| Compound | Space group | System | Functional | Result |
|---|---|---|---|---|
| Ti4C2AsP | P-6m2 | in the unit cell of Ti4C2SbP | AM05 | density of electronic states g(E) within roughly 0.2 eV on either side of the Fermi level 0.625 states/eV per atom |
| InMnP | P4/nmm | in the unit cell of MgMnP | r²SCAN+rVV10 | density of electronic states g(E) within roughly 0.2 eV on either side of the Fermi level 0.572 states/eV per atom; spin polarization near the Fermi level -16.76 %; maximum local spin moment 1.407 μ_B |
| Sr2PdCu | R3m | -1% biaxial strain in the (11-20) plane | DFT-PBEsol | density of electronic states g(E) within roughly 0.2 eV on either side of the Fermi level 0.646 states/eV per atom; average band velocity magnitude at E_F 4.597 10⁵ m/s; E_strain 0.923 meV atom⁻¹; average in-plane stress (tensile positive) -0.461 GPa |
| BaAgInSn2 | Imm2 | - | DFT (r2SCAN) | density of electronic states g(E) within roughly 0.2 eV on either side of the Fermi level 0.305 states/eV per atom; direction-averaged ω_p 4.011 eV; ρ_0λ averaged over transport directions 23.49 10⁻¹⁶ Ω m² |